DFT results

With DFT-PBEsol, we obtain for F₃Lu (Pm-3m) (+1.2% uniaxial deformation along [001]) an atomic volume of 19.6 Å3/atom.
Calculations on Lu2TiNbO7 (Cm) with HSEsol yield a calculated band gap of 1.12 eV.
With MACE-MPA-0 (machine-learned potential), we obtain for Br₆CsGeSb (P312) (remark: without LO-TO splitting) an ω_max(Γ) of 195 cm⁻¹.
With HSE06+D3(BJ), we obtain for Mo₃ReS₈ (Imm2) a calculated band gap of 0.00 eV.